DFT results

PBEsol (partly with r²SCAN force constants) + T-matrix and Boltzmann transport predicts that an aluminum dopant on a zinc site in rhombohedral ZnInGaO4 in R3m, rhombohedral (ordered host, defect charge +1, defect density 1E20/cm³, carrier scattering of phonons omitted, direction-averaged) (remark: the same calculation in r2SCAN missed its lab check on dopants that give free carriers; the defect's scattering is probably a little low; the real, disordered material conducts heat much less well) has a lattice contribution to thermal conductivity at 300 K including boundary scattering with Lb = 20 nm of 5.00 W m⁻¹ K⁻¹, a lattice contribution to thermal conductivity at 300 K including boundary scattering with Lb = 100 nm of 8.75 W m⁻¹ K⁻¹ and a lattice contribution to thermal conductivity at 300 K including boundary scattering with Lb = 1000 nm of 15.0 W m⁻¹ K⁻¹.

r2SCAN meta-GGA gives interstitial Cu at the Σ13 (510)[001] symmetric tilt grain boundary in diamond-cubic Si (most stable interstitial site, charge +1, one solute atom per 1.51 nm²) (remark: not checked against measurements; no finite-size charge correction) an E_seg vs. interstitial solute in bulk Si (E_seg < 0: segregation favored) of -0.50 eV.

transition-state theory on ωB97M-V//r²SCAN+rVV10 gives the etch step NF3(g) → 2 F (each on 1 Hf) + NF (on 1 O) (NF3 breaking its N-F bond) on clean amorphous HfO2 surface (lateral cell area of 1.19 nm²) (remark: not checked against measurements; one patch of a glass that a learned potential made) a log10(rate/s⁻¹) per free site, from the gas at 1 Torr and 250 °C of 3.5, a log10(rate/s⁻¹) per free site, from the gas at 1 Torr and 600 °C of 2.9, a log10 k (k in s⁻¹) at 25 °C, starting from the adsorbed state of 7.3, a log10 k (k in s⁻¹) at 250 °C, starting from the adsorbed state of 9.6 and a log10 k (k in s⁻¹) at 600 °C, starting from the adsorbed state of 10.8.

HSE06-D3//r²SCAN+rVV10 predicts that EtOH adsorbed on α-cristobalite SiO2(101) with 4.9 F per nm² (non-dissociative adsorption, θ = 0.61 nm⁻²) (remark: not checked against measurements) has an adsorbate binding energy Eb (more negative = stronger binding) of -0.43 eV.